Computed values

Within PBEsol, tetragonal MgTiCo6C2 (space group P4/mmm, no. 123) is found to have an a of 3.710 angstrom, a length of lattice vector c of 7.456 angstrom, a density ρ of 7.278 g/cm³, a mean nearest-neighbour (NN) spacing of 2.001 angstrom, a shortest bond length from Ti to its first coordination sphere of 2.552 angstrom and a longest Ti–neighbour distance in the first coordination sphere of 2.623 angstrom.